| crystal | symmetry | method | density of states within about 0.2 eV of the Fermi energy [states/eV per atom] |
|---|---|---|---|
| ZrPt2Se6 | P-3m1 | vdW-DF | 0.138 |